Calculated properties

Crystal & Method & As z-coordinate relative to the top atoms of the clean slab (positive towards vacuum) [Å] & As displacement from the ideal lattice site [Å] & Distance from the arsenic atom to its nearest ruthenium neighbor [Å] & Distance from the arsenic atom to its nearest aluminum neighbor [Å] & Bader charge of the arsenic atom [e] & Greatest distance moved by a host atom [Å] \\
\hline
As-substituted RuAl(100) (Al-terminated, one Al → As, site depth 5.8 Å) & rev-vdW-DF2 & -5.78 & 0.01 & 2.54 & 2.99 & 0.02 & 0.07 \\